Calculations on CuAuPdY₃Mg₃ [P3] with SCAN+rVV10 yield a density of states within about 0.4 eV of the Fermi energy of 0.732 states/eV per atom. Calculations on Sr8BiSb5 [I-4] with r²SCAN+SOC yield a density of states within about 0.4 eV of the Fermi energy of 0.657 states/eV per atom. With GGA-PBEsol, we obtain for Ta on the Hf site in Zn₃Hf₃N [Fd3̄m] (1 in 12) a density of states within about 0.4 eV of the Fermi energy of 0.570 states/eV per atom. With MS-B86bl, we obtain for a (100)-oriented surface of Ag₅MgSr [I4̄m2] (10.8 Å film) a density of states within about 0.2 eV of the Fermi energy of 0.409 states/eV per atom. Calculations on Y on the Sr site in cubic double perovskite strontium aluminum niobate (1 in 8) with HSE yield a calculated largest gap near EF of 4.662 eV and a calculated E_LUMO − E_HOMO of 0.000 eV. Calculations on a neutral Cu-on-Ru antisite defect (site 2 of 2) in Al₆CuNi₃Ru₂ [P4mm] (48-atom cell, from the pure elements) with AM05 (remark: doubtful: it includes the strain energy of another functional's geometry) yield an E_f of 0.33 eV. Calculations on NiTi₂ [I4/mcm] with DFT-LDA yield a density of states within about 0.2 eV of the Fermi energy of 1.551 states/eV per atom. Calculations on Sn₃SiO₈ [Immm] with r²SCAN yield an E_form of -2.06 eV atom⁻¹. With r²SCAN, we obtain for a (100)-oriented surface of MnMg₃O₄ [I4/mmm] (10.6 Å film) (remark: not the ground state) an ionisation energy of 2.10 eV. Calculations on Po substituting for S in Mg2OS [Pmmn] (1 in 8) with HSE yield an a-axis lattice constant of 3.606 Å, a unit cell dimension b of 4.013 Å, a unit-cell edge length c of 7.968 Å, a mean distance between the dopant and its 7 nearest neighbours of 2.877 Å and a volumetric strain based on volume per atom of 4.394 %. Calculations on Ni substituting for Ir in NbRuIr2 [P4/mmm] (1 in 16) with BEEF-vdW yield a density of states within about 0.4 eV of the Fermi energy of 0.708 states/eV per atom. With rMS-RPBEl, we obtain for a 2D form of HfScTe₄ [P2/m] (3 layers) a density of states within about 0.2 eV of the Fermi energy of 0.346 states/eV per atom.